Computed values

| crystal | symmetry | system | functional | remark | ⁴⁷Ti quadrupolar coupling constant [MHz] |
|---|---|---|---|---|---|
| rutile TiO2 | P42/mnm | Ag on Ti's site, charge 0, spin 1/2, about D2h symmetry, nucleus: Ti with 6 O at 1.92 to 2.02 Å, 2.97 Å from the atom with the most spin, mean of 2 alike | DD-PBE0 on HSE06 geometries | not checked against measurements; this charge is never the stable one | -23.2 |